Computed values

## Cs2RbAs7 [P1]
DFT-r2SCAN results
formation enthalpy: -0.4 eV/atom

## HfCrB4 [Cmmm]
DFT-r2SCAN results
formation enthalpy: -0.7 eV/atom

## CaPtPb [P-62m]
DFT-r2SCAN results
formation enthalpy: -0.8 eV/atom

## Mg2SiSe4 [Pnma]
r2SCANh results
formation enthalpy: -1.1 eV/atom